Simulation summary

| crystal | space group | theory | result |
|---|---|---|---|
| Ca-Ni-Ag compound Ca₆Ni₂Ag | #71 | r²SCAN | Bader volume averaged over Ca sites 18.8 Å³; Bader volume averaged over Ni sites 36.0 Å³; Bader volume averaged over Ag sites 54.0 Å³ |
| barium zirconium titanium oxide (Ba₄Zr₃TiO₁₂) | #107 | r²SCAN | Bader volume averaged over Ba sites 22.0 Å³; Bader volume averaged over Zr sites 9.8 Å³; Bader volume averaged over Ti sites 7.1 Å³; Bader volume averaged over O sites 13.5 Å³ |
| BaAuSbSe3 | P21/m | r²SCAN+rVV10 | Bader volume averaged over Ba sites 26.9 Å³; Bader volume averaged over Au sites 22.1 Å³; Bader volume averaged over Sb sites 21.4 Å³; Bader volume averaged over Se sites 31.6 Å³ |
| calcium nickel germanide (Ca₃Ni₄Ge₄) | #71 | r²SCAN | Bader volume averaged over Ca sites 13.5 Å³; Bader volume averaged over Ni sites 17.3 Å³; Bader volume averaged over Ge sites 22.2 Å³ |